Calculated properties

crystal & case & functional & result \\
\hline
activated complex in the gas-phase protolytic reaction TiI4 + (CH3)3CNH2 → Ti((CH3)3CNH)I3 + HI & singlet path & ωB97X-D3(BJ) & H-I distance (forming bond) 1.83 Å; H-I Mayer bond order (forming bond) 0.72 \\
gas-phase reaction Sn(tBu)4 → Sn(tBu)3 + tBu & - & PBE0-D3(BJ) & bond dissociation enthalpy at 298 K 223.5 kJ/mol; reaction entropy at 298 K and 1 bar 236 J/(mol K) \\